Simulation summary

| compound | space group | functional | energy of mixing from Cd2Zn4STe5 and Cd2Zn4SSe5 in the Cm structure [meV/atom] |
|---|---|---|---|
| Cd2 S1 Se1 Te4 Zn4 | #8 | HSE06 | 14.16 |